First-principles data

With r²SCAN+rVV10 and r²SCAN, we obtain for GaSe2 (P1) a longitudinal e_max of 1.43 C/m2, an effective d_33 along the optimum direction of 31.6 pC/N, a maximum shear piezoelectric coefficient d of 37.0 pC/N, a magnitude of the hydrostatic piezoelectric strain constant of 29.7 pC/N, a maximum longitudinal piezoelectric voltage coefficient of 196 mV m/N and a largest electromechanical coupling k_t² of 17.4 %. Calculations on Ti₂Ni₂GaSb (I-42d) with r²SCAN yield a longitudinal e_max of 0.47 C/m2, an effective d_33 along the optimum direction of 2.8 pC/N, a maximum shear piezoelectric coefficient d of 5.3 pC/N, a magnitude of the hydrostatic piezoelectric strain constant of 0.0 pC/N, a maximum longitudinal piezoelectric voltage coefficient of 11.1 mV m/N and a largest electromechanical coupling k_t² of 0.3 %. Calculations on SnI₂O₆F₂ (P2₁) with r²SCAN+rVV10 and r²SCAN yield a longitudinal e_max of 0.12 C/m2, an effective d_33 along the optimum direction of 3.4 pC/N, a maximum shear piezoelectric coefficient d of 9.3 pC/N, a magnitude of the hydrostatic piezoelectric strain constant of 1.6 pC/N, a maximum longitudinal piezoelectric voltage coefficient of 48.6 mV m/N and a largest electromechanical coupling k_t² of 0.5 %. Calculations on CdBeSe₂ (Pna2₁) with r²SCAN yield a longitudinal e_max of 0.11 C/m2, an effective d_33 along the optimum direction of 1.9 pC/N, a maximum shear piezoelectric coefficient d of 4.6 pC/N, a magnitude of the hydrostatic piezoelectric strain constant of 0.7 pC/N, a maximum longitudinal piezoelectric voltage coefficient of 23.0 mV m/N and a largest electromechanical coupling k_t² of 0.1 %.